{"compound": "an O vacancy near the interface of orthorhombic HfO2(100) on amorphous Al2O3", "system": "1.9 Å into the amorphous Al2O3 from interface 2, at a site bonded to 3 Al", "method": "r2SCAN", "remark": "one site in one model; not converged with the cell's size; a lower structure may be missing; the same calculation in HSE06 missed its lab check", "effective correlation energy U_eff at charge state +1 [eV]": -1.18}
{"compound": "N vacancy in the near-interface region of Si₃N₄ on polar-face Al₀.₂₅Ga₀.₇₅N", "system": "5.9 Å into the Al0.25Ga0.75N from interface 2, the N face, (000-1), of Al0.25Ga0.75N against Si3N4, at a site bonded to 2 Al + 2 Ga", "method": "TASK", "remark": "one site in one model; the same calculation in HSE06 missed its lab check", "effective correlation energy U_eff at charge state 0 [eV]": 0.39}
{"compound": "interstitial O near the a-SiO₂/a-InGaZnO₄ interface (model 2)", "system": "0.4 Å into the amorphous SiO2 from interface 2, bonded to 2 O at charge +2, bonded to 1 Si + 2 Zn at charge -2", "method": "TASK", "remark": "one site in one model; includes a wider rearrangement of the stack; the defect moves or rebonds away from this site; not converged with the cell's size; the same calculation in HSE06 missed its lab check", "effective correlation energy U_eff at charge state -1 [eV]": 1.05}
{"compound": "H_i in the interfacial region of SiO₂ on Si(110)", "system": "3.0 Å into the amorphous SiO2 from interface 2, bonded to 1 O at charge +1, bonded to 1 Si at charge -1", "method": "TASK", "remark": "one site in one model; its rebonding leaves an atom further out short of a bond; the H stays a proton, with its electrons on the stack's own atoms; its depth differs with its charge; the same calculation in HSE06 missed its lab check", "effective correlation energy U_eff at charge state 0 [eV]": -0.26}